Computed values

At the optB86b-vdW level, SnSSe on ZrSe2 with the Se plane at the interface (Se-Sn-S upward), AbC BcA stacking (site order bottom to top, uppercase = anion, coherently strained layers) (remark: not checked against measurements) shows a vacuum-aligned VBM (upper-side vacuum) of -6.091 eV and a CB edge position vs. top vacuum level of -5.814 eV. At the LDA level, a bilayer of α-In2Se3-type Ga2Te3 (fourfold side down) in AbBcA CbBaC stacking (stacking listed bottom to top, anions in uppercase) (remark: not checked against measurements; rough, as the gap is nearly or fully closed; a layer's own planes slip at some shifts, so it may keep its form only by symmetry) shows a vacuum-aligned VBM (upper-side vacuum) of -5.242 eV and a CB edge position vs. top vacuum level of -5.343 eV. According to r²SCAN+rVV10, an In2SSe bilayer of GaSe-type layers in AbbA CbbC stacking, the lower layer S-In-In-Se and the upper Se-In-In-S from the bottom (stacking listed bottom to top, anions in uppercase) (remark: not checked against measurements) has a VBM relative to the vacuum level above (at 0.22 of the way from Γ to K) of -6.229 eV, a layer-resolved VBM weight (layer 1, numbered bottom to top) of 50 %, a layer-resolved VBM weight (layer 2, numbered bottom to top) of 50 %, an E_CBM(Γ) − E_vac (top side) of -4.590 eV, a fraction of the CBM state localized on layer 1 from the bottom of 50 % and a fraction of the CBM state localized on layer 2 from the bottom of 50 %. At the LDA level, an antiparallel GaSe-type AlSe/PtSe2 heterobilayer (AlSe on top) in AbC/BaaB stacking (site order bottom to top, uppercase = anion, coherently strained layers) (remark: not checked against measurements) shows a vacuum-aligned VBM (upper-side vacuum) of -5.430 eV and a CB edge position vs. top vacuum level of -4.287 eV. At the HSE06 on r²SCAN+rVV10 geometries level, a bilayer of PtSSe (S-Pt-Se from the bottom) on HfS2 in AbC AcB stacking (sites lettered from the bottom, anions in capitals, strained to a common lattice) (remark: not checked against measurements) shows a VBM relative to the vacuum level above (at 0.24 of the way from Γ to K) of -5.972 eV, a layer-resolved VBM weight (layer 1, numbered bottom to top) of 20 %, a layer-resolved VBM weight (layer 2, numbered bottom to top) of 80 %, a CBM energy at the M point referenced to the top-surface vacuum level of -4.246 eV, a fraction of the CBM state localized on layer 1 from the bottom of 99 % and a fraction of the CBM state localized on layer 2 from the bottom of 1 %. According to LDA, monolayer TaOCl2 in the NbOI2 structure (structure relaxed starting from a polar configuration) (remark: not checked against measurements; it has no polar well) has a vacuum-aligned VBM (upper-side vacuum) of -5.764 eV and a CB edge position vs. top vacuum level of -5.026 eV. According to HSE06 on r²SCAN+rVV10 geometries, an SnS-type monolayer of PbS (relaxed from a polar start) (remark: not checked against measurements; it has no polar well) has a VBM relative to the vacuum level above (at 0.80 of the way from Γ to Y) of -4.773 eV and a conduction band minimum relative to the vacuum above (at 0.84 of the way from Γ to X) of -2.405 eV. According to LDA, an AbbA-BccB-CbbC-AccA-stacked 4-layer GaSe (stacking listed bottom to top, anions in uppercase) (remark: not checked against measurements) has a vacuum-aligned VBM (upper-side vacuum) of -5.320 eV and a CB edge position vs. top vacuum level of -4.119 eV. At the rev-vdW-DF2 level, a bilayer of HfSSe (S-Hf-Se from the bottom) on HfSSe (Se-Hf-S from the bottom) in AcB AcB stacking (stacking listed bottom to top, anions in uppercase) (remark: not checked against measurements) shows a vacuum-aligned VBM (upper-side vacuum) of -5.894 eV and a CB edge position vs. top vacuum level of -5.260 eV. At the rev-vdW-DF2 with spin-orbit coupling level, a bilayer of GaSe-type GaInS2 (S-In-Ga-S from the bottom) on SnSe2 in AbC BccB stacking (site order bottom to top, uppercase = anion, coherently strained layers) (remark: not checked against measurements) shows a vacuum-aligned VBM at Γ (upper-side vacuum) of -5.678 eV, a layer-resolved VBM weight (layer 1, numbered bottom to top) of 100 %, a layer-resolved VBM weight (layer 2, numbered bottom to top) of 0.00 %, a CBM energy at the M point referenced to the top-surface vacuum level of -5.144 eV, a fraction of the CBM state localized on layer 1 from the bottom of 96 % and a fraction of the CBM state localized on layer 2 from the bottom of 4 %. According to r²SCAN+rVV10, a bilayer of GaSe-type GaInS2 (S-In-Ga-S from the bottom) on ZrS2 in AbC AbbA stacking (site order bottom to top, uppercase = anion, coherently strained layers) (remark: not checked against measurements) has a VBM relative to the vacuum level above (at 0.24 of the way from Γ to K) of -6.259 eV, a layer-resolved VBM weight (layer 1, numbered bottom to top) of 28 %, a layer-resolved VBM weight (layer 2, numbered bottom to top) of 72 %, a CBM energy at the M point referenced to the top-surface vacuum level of -4.845 eV, a fraction of the CBM state localized on layer 1 from the bottom of 99 % and a fraction of the CBM state localized on layer 2 from the bottom of 1 %. According to rev-vdW-DF2, an AbbA-BccB-CaaC-BccB-stacked 4-layer GaS (stacking listed bottom to top, anions in uppercase) (remark: not checked against measurements) has a vacuum-aligned VBM (upper-side vacuum) of -5.906 eV and a CB edge position vs. top vacuum level of -4.174 eV. At the r²SCAN+rVV10 level, bilayer GaSe-structure Ga2SSe in AbbA BccB stacking with Se faces meeting at the interface (S-Ga-Ga-Se below, Se-Ga-Ga-S above) (stacking listed bottom to top, anions in uppercase) (remark: not checked against measurements) shows a VBM relative to the vacuum level above (at 0.17 of the way from Γ to K) of -6.075 eV, a layer-resolved VBM weight (layer 1, numbered bottom to top) of 49 %, a layer-resolved VBM weight (layer 2, numbered bottom to top) of 51 %, a CBM energy at the M point referenced to the top-surface vacuum level of -3.853 eV, a fraction of the CBM state localized on layer 1 from the bottom of 54 % and a fraction of the CBM state localized on layer 2 from the bottom of 46 %. At the r²SCAN+rVV10 level, a bilayer of GaSe-type GaInS2 (S-Ga-In-S from the bottom) on GaSe-type GaInS2 (S-In-Ga-S from the bottom) in AbbA BccB stacking (stacking listed bottom to top, anions in uppercase) (remark: not checked against measurements) shows a VBM relative to the vacuum level above (at 0.14 of the way from Γ to K) of -6.542 eV, a layer-resolved VBM weight (layer 1, numbered bottom to top) of 50 %, a layer-resolved VBM weight (layer 2, numbered bottom to top) of 50 %, an E_CBM(Γ) − E_vac (top side) of -4.527 eV, a fraction of the CBM state localized on layer 1 from the bottom of 48 % and a fraction of the CBM state localized on layer 2 from the bottom of 52 %. According to rev-vdW-DF2 with spin-orbit coupling, a bilayer of WSiGeN4 (N-Ge-N-W-N-Si-N from the bottom) on WSi2N4 in AbBcBbA BcCaCcB stacking (site order bottom to top, uppercase = anion, coherently strained layers) (remark: not checked against measurements) has a vacuum-aligned VBM at Γ (upper-side vacuum) of -4.606 eV, a layer-resolved VBM weight (layer 1, numbered bottom to top) of 98 %, a layer-resolved VBM weight (layer 2, numbered bottom to top) of 2 %, a CBM energy at the K point referenced to the top-surface vacuum level of -3.452 eV, a fraction of the CBM state localized on layer 1 from the bottom of 0.00 % and a fraction of the CBM state localized on layer 2 from the bottom of 100 %. At the PBEsol with spin-orbit coupling level, AlGaTe3 quintuple layer of α-In2Se3 type (Te-Ga-Te-Al-Te from the top) (relaxed from a polar start, tetrahedral metal below and octahedral metal above) (remark: not checked against measurements; rough, as the gap is nearly or fully closed; the polar form is unstable; another form is lower than the polar one) shows a vacuum-aligned VBM at Γ (upper-side vacuum) of -5.037 eV and a conduction band edge position Ec relative to the upper vacuum level, at 0.96 of the way from the zone center to M of -4.956 eV.